Fm-3m YN(100) on Pn-3m Ag2O(100) was studied in r²SCAN+rVV10 with HSE06 band edges, where its valence offset (film less substrate) equals 0.76 eV and its conduction offset (film less substrate) equals 0.79 eV. Within r²SCAN with HSE06 band edges, Pt/Si(111) is found to have an electron barrier of 0.66 eV and a hole barrier of 0.45 eV. Experimentally, Pt on Si has a Schottky barrier for electrons of 0.88 eV ((100) face, SOI layer, ideality factor 1.02) and a Schottky barrier for holes of 0.25 eV (p-type; thin platinum silicide layer forms at interface). the Al0.9Ta0.1O1.6–InAs interface was studied in dielectric-dependent PBE0 (remark: a learned potential made the glass; this method failed its lab check), where its calculated insulator gap equals 7.155 eV. PdSi(001)/Si(111) interface with Sb substituted for Si (1.3×10¹⁴ cm⁻²) was studied in r²SCAN (remark: an idealized interface; this method failed its lab check), where its shift of the electron barrier (doped less clean) equals -0.07 eV. S substituting for Si at the C54-TiSi2(311)/Si(111) interface (1.3×10¹⁴ cm⁻²) was studied in r²SCAN (remark: the contact is strongly strained; a lone dopant may differ; an idealized interface; this method failed its lab check), where its energy relative to the main interface site (in place of Si, in the interior of C54-TiSi2) equals 0.68 eV. the ZnSnAs2(110) (I-42d)/CdS(110) (F-43m) interface was studied in HSE06 (remark: not checked against measurements), where its valence offset (film less substrate) equals 1.46 eV and its conduction offset (film less substrate) equals 0.01 eV. RuSb on GaN(10-10) was studied in r²SCAN with HSE06 band edges (remark: this method failed its lab check), where its electron barrier equals 1.38 eV and its hole barrier equals 1.78 eV. Within HSE06 with r²SCAN's spin-orbit shift, MoSeTe on ZrSeS (remark: unreliable, as it has next to no gap) is found to have a calculated lower sheet's gap of 1.376 eV and a calculated upper sheet's gap of 1.592 eV. Within r²SCAN, IrPt on amorphous ZrO2 (remark: a learned potential made the glass) is found to have a work function of the parted electrode of 5.282 eV and a unrelaxed work of separation of 1.658 J/m². Within r²SCAN+rVV10, AlGaN2(100) (Pmc21) [wurtzite (11-20)] with a HfRu(110) (Pm-3m) overlayer is found to have a shortest distance across of 2.09 Å and an interface dipole of 0.13 eV. Sn in place of Ge or Si at the interface of Si on Si0.75Ge0.25(001) (0.41×10¹⁴ per cm²) was studied in r²SCAN (remark: the alloy is an ordered stand-in), where its segregation energy (from the interior of Si0.75Ge0.25) equals -0.01 eV, its segregation energy (from the interior of Si) equals -0.02 eV and its shift of the band offsets (Si less Si0.75Ge0.25) equals 0.00 eV. Within r²SCAN, crystalline W3Os on top of HfO2, with 4.5 O/nm² at the interface (remark: a learned potential made the glass) is found to have a work function of the parted electrode of 5.699 eV and a unrelaxed work of separation of 3.573 J/m².